First-principles data

rock-salt NaF (space group Fm-3m) was studied in HSEsol, where its calculated widest band gap in the vicinity of the Fermi level equals 8.373 eV and its calculated occupied-unoccupied gap equals 8.373 eV. In experiments on it, the band gap is 11.5 eV.
Within optB88-vdW, a 2D sheet of trigonal ScInSe3 (space group P3m1) (1 ML) (remark: doubtful) is found to have a conduction band minimum below the vacuum level of 4.19 eV.
Within HSE06, the diamond-cubic germanium (111) surface (slab thickness 6.7 Å, H-passivated) is found to have a valence band maximum below the vacuum level of 5.04 eV.
Within PBE, rhombohedral Fe3Co (space group R-3m) is found to have a N(E) within ~0.4 eV of E_F of 0.715 states/eV per atom, a spin polarization near the Fermi level of -10.01 % and a largest atomic spin magnetic moment of 2.500 μB.
A neutral Zn vacancy (V_Zn) in trigonal Hg2ZnS3 (space group P3m1) (cell size N_atoms = 24) was studied in PBE (remark: doubtful: the moment doesn't fit the electron count, so bands are partly filled on this k-mesh), where its total spin moment m_s of the cell equals 0.758 μB and its largest atomic spin magnetic moment equals 0.074 μB.
Within rev-vdW-DF2, a 2D sheet of tetragonal Ti2CTe2 (space group I4/mmm) (3-layer slab) is found to have a work function of 4.74 eV.
Within r²SCAN+D3(BJ)-ATM, the tetragonal WGeSi (110) surface (space group I4mm) (slab thickness = 13.9 Å) is found to have a work function of 4.27 eV.
tetragonal AgPt (space group P4/mmm) was studied in r²SCAN+rVV10, where its calculated bandgap equals 0.00 eV.
rhombohedral Sc2ZnSnO6 (space group R3) was studied in SevenNet-0 (machine-learned potential), where its B_0 equals 155 GPa.
Within PBEsol, monoclinic YGaAlN3 (space group Cc) is found to have an E_f of -1.23 eV/atom.
A neutral B vacancy (site 3 of 3) in Al2B3N5 (space group R3m) (40-atom cell) was studied in PBEsol, where its average outward movement of the atoms coordinating the defect site equals 0.212 Å and its maximum host-atom displacement Δr_max equals 0.244 Å.
Within PBEsol, chalcopyrite cadmium germanium diphosphide is found to have a m_e* of 0.08 m0.